DFT results

A neutral vacancy on the N sublattice (V(N)) (next to 2 In and 4 Sc) in ordered Sc₀.₇₅In₀.₂₅N (space group I4/mmm, no. 139) (relative to the pure elements, supercell of 32 atoms) was studied in PBEsol, where its defect formation enthalpy ΔHf equals 2.1 eV.